Calculated properties

Compound; Space group; Functional; Remark; Result
Fe₃Nb₂Ge; P6₃/mmc, No. 194; r2SCAN; -; "d ln M/d ln V 1.65; inverse volume compressibility 170 GPa"
InGeTe2; R-3m; r2SCAN+rVV10; metallic, and in good metals electrons carry most of the heat; "electronic thermal conductivity at 300 K from the Wiedemann–Franz law (PBEsol) 19 W m-1 K-1; Pugh's ratio B/G 2.18; longitudinal sound velocity 3.58 km s⁻¹; shear-wave speed c_s 1.91 km s⁻¹; average sound speed v_avg 2.13 km s⁻¹; T_Debye 210 K; κ_ph,min 0.45 W m-1 K-1"
Rb₃SbSe₄; Pnma, No. 62; r2SCAN+rVV10; -; "average partial charge on rubidium by Bader partitioning 0.81 e; average partial charge on antimony by Bader partitioning 1.18 e; average partial charge on selenium by Bader partitioning -0.91 e"
RuWV₂; P4/mmm, No. 123; r2SCAN; -; "interband imaginary permittivity ε″ at 3 eV 24; interband imaginary permittivity ε″ at 5 eV 14"
Al₂AuLa; Cmcm, No. 63; r2SCAN; -; product of resistivity and electron mean free path along the least favourable axis 33.6 ×10⁻¹⁶ Ω m²
RhCuSr₂O₆; I4/m, No. 87; r2SCAN; -; "product of resistivity and electron mean free path along the least favourable axis 51.2 ×10⁻¹⁶ Ω m²; spin polarization P of the electric current -100 %"
Sc11Zn4Al9; Cmmm; r2SCAN; -; density of states at the Fermi level 0.50 per eV per atom
Os₆La₄O₁₉; I23, No. 197; r2SCAN; -; net spin moment 0.07 μB per atom
Be₁₃U; Fm3̄c, No. 226; r2SCAN; -; density of states at the Fermi level 0.22 per eV per atom
C₁₇H₁₇N₃; P1̄, No. 2; r2SCAN+rVV10; -; formation energy per atom -0.01 eV/atom
CoFeSc₆; I4/mmm, No. 139; r2SCAN; -; density of states at the Fermi level 0.63 per eV per atom
AlRuMnSc; F4̄3m, No. 216; r2SCAN; -; average volume per atom 15.3 Å^3/atom